Simulation summary

Formula & Symmetry & System & Theory & Result & experiment \\
\hline
BrCsO$_3$ & R3m, rhombohedral & - & MACE-MPA-0+D3(BJ) (machine-learned potential) & volume 20.9 Å³/atom & - \\
LuS$_2$Tl & R$\bar{3}$m, rhombohedral & - & rev-vdW-DF2 & volume 24.9 Å³/atom & - \\
zinc-blende AlAs & - & under uniaxial strain of -3% in the [111] direction & PBE & hole mass (harmonic mean over directions) 0.234 m_e; energy relative to the unstrained cell 8.276 meV/atom; uniaxial stress, positive in tension -3.696 GPa & - \\
body-centered cubic Ta & - & pressurized to 8 GPa & PBEsol & calculated band gap 0.00 eV & Ta (Im-3m) at ambient pressure: band gap 0 eV (a metal, no gap) \\